GaInTe3 in #36 / r2SCAN+D3(BJ) / volume 32.2 Å³/atom
Al2GaScN4 in #6, at 16 GPa / HSE06+BSE / refractive index at 589 nm with excitons 2.366
MgCdZnS3 in P1 / MACE-MPA-0+D3(BJ) (machine-learned potential) / volume 22.2 Å³/atom
MoRu2TiN4 in #156 / DFT-HSE06 / density of states within about 0.2 eV of the Fermi level 0.390 states/eV per atom
Mg5S4Te in #160 / DFT-r2SCAN / lattice constant a 4.114 Å / lattice constant c 50.44 Å / density 2.542 g/cm³ / mean distance to the nearest neighbour 2.479 Å
Al2Zn2La in #123 / optPBE-vdW / density of states within about 0.2 eV of the Fermi level 0.296 states/eV per atom
GaInAs2 in #8 / MACE-MPA-0 (machine-learned potential) / volume 26.8 Å³/atom
SrS2 in #71 / PBE0-1/3 / computed smallest direct gap 4.149 eV
NiGeO3 in #161 / r2SCAN50 (remark: not the ground state) / computed band gap 7.70 eV
Pd3Si2 in #166 / SevenNet-l3i5 (machine-learned potential) (remark: without LO-TO splitting) / highest zone-center phonon 379 cm-1
LaAlTa2O8 in Imm2 / vdW-DF-cx (remark: doubtful: it includes the strain energy of another functional's geometry) / formation energy -3.07 eV/atom
Na2LiInBr2Cl4 in P1 / DFT-r2SCAN / volume 26.5 Å³/atom